First-principles data

Calculations on Na2Ca2Ta3O10 (I4/mmm, no. 139) (r²SCAN geometry) with r2SCAN + Boltzmann transport with a constant mean free path (remark: not checked against measurements) yield a relative resistivity change in a transverse magnetic field (orbital effect, averaged over three axes, B times mean free path of 100 T nm) of 0.76 %, a relative resistivity change in a transverse magnetic field (orbital effect, averaged over three axes, B times mean free path of 1000 T nm) of 50 %, a relative resistivity change from orbital motion in a longitudinal magnetic field, averaged over three axes at Bℓ = 100 T nm of 0.15 % and a relative resistivity change from orbital motion in a longitudinal magnetic field, averaged over three axes at Bℓ = 1000 T nm of 2.6 %.
Calculations on the gas-phase reaction BCl2(NHEt) → BCl2 + NHEt with ωB97M(2)//PBE0-D3(BJ) (remark: not checked against measurements) yield a reaction enthalpy for bond cleavage at 298 K of 554.0 kJ/mol.
With optB88-vdW//rev-vdW-DF2, we obtain for the reaction BHCl* → BCl* + H* on Cu(111) (remark: the same calculation in rev-vdW-DF2 missed its lab check) a reaction barrier measured from the adsorbed reactant of 0.40 eV.
With r2SCAN with HSE06 band edges, we obtain for an interstitial Mo atom in tetragonal lead titanate (best-case growth conditions for incorporation, μ_Mo = -1.07 eV with the elemental standard state as zero) (remark: a lower state may be missing; not checked against measurements) a formation energy E_f of the defect with charge +3 for a Fermi level at the top of the valence band of -0.86 eV and a formation energy E_f of the defect with charge +2 for a Fermi level at the top of the valence band of 0.65 eV.
With HSE06, we obtain for interstitial H near the interface of pseudomorphic Al0.25Ga0.75N on GaN(0001) (2.7 Å into the GaN from interface 1, the Ga face, (0001), of GaN against Al0.25Ga0.75N, bonded to 1 N at charge +1, bonded to 3 Ga at charge -1) (remark: one site in one model; a metastable level; this method missed its lab check) an optical (vertical) defect level for charge 0 → -1, referenced to the valence band edge of GaN of 3.08 eV, a relaxation energy after the vertical transition from charge 0 to -1 of 1.06 eV, an optical (vertical) defect level for charge -1 → 0, referenced to the valence band edge of GaN of 1.13 eV, a relaxation energy after the vertical transition from charge -1 to 0 of 0.89 eV and a 1D configuration coordinate offset ΔQ, charge states 0/-1 of 2.2 amu^½ Å.
Calculations on a Si atom (bonded to 3 H and N; one of 2 alike) of intact adsorbed trisilylamine on hydroxylated (-111) surface of monoclinic HfO2 with 2.3 terminal and 2.3 bridging OH groups per nm² (areal coverage of 0.76 per square nanometer) with PBEsol ΔSCF on r2SCAN+rVV10 geometries (remark: its lab check passed, but had no case like this) yield a binding energy Eb of the silicon 2p3/2 level with respect to the vacuum level of the surface without adsorbates (calibrated to one measured line) of 105.44 eV.
With r2SCAN with HSE06 band edges, we obtain for vanadium (V, which isn't a vacancy) on Ga's site in zinc-blende GaAs (F-43m) (remark: spin-orbit coupling matters here, and is left out; less sure for a partly filled d or f shell; a charge may not be stable; this method missed its lab check) an acceptor level (0/1−) above Ev of 1.34 eV and an acceptor level (0/1−) below Ec of 0.02 eV.
With ωB97M-V/SMD//B3LYP-D4 with no outer waters, we obtain for aqueous [Ta(C4H5NO4)(OH)3] (distorted octahedral, singlet, ligand bound by 1 amine N and 2 carboxyl O; ligand, in any protonation state: L-aspartate) a Ta partial atomic charge (IAO) of 1.98 e, an intrinsic atomic orbital charge on the L-aspartate ligand of -0.97 e, an average IAO charge per hydroxide ligand of -0.34 e and a q_IAO(most positive H) of 0.428 e.
Calculations on the reaction NiCp(NO)(g) + 2 SiH4(g) → NiSi2(s) + 1/3 CpH(g) + 2/3 C2H2(g) + HCN(g) + CO(g) + 13/3 H2(g) with RPBE//rev-vdW-DF2 (remark: this method missed its lab check, putting depositions too far uphill) yield a ΔE_elec of reaction of 0.56 eV, a reaction free energy at 200 °C with each gas at 1 bar of -2.52 eV, a reaction free energy at 300 °C with each gas at 1 bar of -3.09 eV and a reaction free energy at 400 °C with each gas at 1 bar of -3.66 eV.
With PBEsol ΔSCF on r2SCAN+rVV10 geometries, we obtain for a surface In atom (bonded to 5 O, and to O of the adsorbate; 0.9 Å below the adsorbate-free surface's top heavy atom; one of 2 alike) beside reacted acetylacetone (enol) (split into C5H7O2 (on In) and H (on O)) on bare bixbyite In2O3(111) (coverage 0.56 per nm²) (remark: other products may be lower) a ΔBE(In 3d5/2) vs. the substrate peak of 0.14 eV.
With scalar-relativistic LDA, we obtain for a free pair of neutral aluminum and chromium atoms (ΔE = E_pair − ΣE_atom, lowest electronic state identified) (remark: not checked against measurements) a V(r = 0.45 Å) of 887.1 eV, a V(r = 0.5 Å) of 653.5 eV, a V(r = 0.6 Å) of 382.8 eV, a V(r = 0.7 Å) of 242.7 eV, a V(r = 0.8 Å) of 158.1 eV and a V(r = 0.9 Å) of 100.7 eV.
Calculations on the dissociation of adsorbed CH2NH into adsorbed CH2N and adsorbed H on the Si-terminated (021) surface of C49-TiSi2 (indexed with a < c < b) with rev-vdW-DF2 (remark: this method missed its lab check) yield an apparent activation energy relative to the gas-phase reactant of -1.06 eV.